Computed values

AM05 predicts that C54 Si2Ti (space group Fddd, no. 70) has a density of states N(E) averaged over approximately EF ± 0.2 eV of 0.363 states/eV per atom.

HSE06@PBE gives a sheet of 4H-I2Pb (space group P63mc, no. 186) (thickness of 2 layers) an electron affinity of 3.58 eV.